First-principles data

[PBE0] Mg2O8Ti3 in P4_332: calculated smallest direct band-gap energy E_g,dir = 6.10 eV, density ρ = 3.57 g/cm^3, formation energy with respect to competing phases = 31 meV per atom
[r2SCAN] Cr2SiB2 in Cmmm, spin-orbit: if heavy: phonon-limited electrical resistivity at 300 K in the lowest-resistivity direction = 9.22 uOhm cm, ρ_max/ρ_min over crystal directions = 3.05, ρ_ph(77 K) from Ziman's formula (r2SCAN, with any SOC correction) = 0.71 uOhm cm, d ln ρ_e-ph/dT at T = 300 K (r2SCAN, SOC-corrected where applicable) = 0.481 % per K, Drude momentum relaxation time of electrons at 300 K in r2SCAN, with any spin-orbit coupling correction included = 32.4 fs, plasma energy ħω_p calculated with r2SCAN, including any SOC shift = 3.10 eV
[r2SCAN] AgAuO4Pd in Pmc2_1: net magnetization = 0.0 μB/atom
[r2SCAN] Se2TeZn in I-43m: volume per atom = 31 Å3/atom
[HSE06] Tl2Zn3Te4 in C2/c: calculated bandgap energy = 1.9 eV
[Boltzmann equation in r2SCAN+U] CoKO2 in R-3m, temperature: 300, grain: 20: average lattice thermal conductivity at 300 K from the Boltzmann transport equation with r2SCAN+U = 32.80 W/m·K, smallest principal value of the lattice thermal conductivity tensor at 300 K from the Boltzmann transport equation with r²SCAN+U = 16.01 W/m·K, lattice thermal conductivity anisotropy κ_max/κ_min at 300 K (r2SCAN+U, BTE) = 2.57, r2SCAN+U BTE mode-averaged phonon linewidth normalized by frequency at 300 K = 0.60 %, κ_C/(κ_P + κ_C) at T = 300 K (r2SCAN+U phonon BTE) = 0.00 %, orientationally averaged lattice contribution to the thermal conductivity for a crystallite size of 20 nm at 300 K (DFT+U, r2SCAN functional) = 13.0 W/m·K
[r2SCAN+rVV10] Br4K6O2 in R-3c: net magnetization = 0.0 μB/atom
[PBEsol] Pd2CuGa in I4/mmm: volume per atom = 13 Å3/atom